Q: What does SCAN+rVV10 give for Au2CdGeS3Se (Cm, No. 8)?
A: The directionally averaged hole effective mass (harmonic mean) is 0.437 m_e.

Q: What does r²SCAN+D3(BJ) give for thiourea (P21/c, No. 14)?
A: The directionally averaged hole effective mass (harmonic mean) is 3.344 m_e.